Calculated properties

Calculations on defect chalcopyrite CdAl2Te4 with HSEsol yield a computed bandgap energy of 2.54 eV.
With HSE06, we obtain for TiVO4 (Cmmm, No. 65) a computed bandgap energy of 1.99 eV.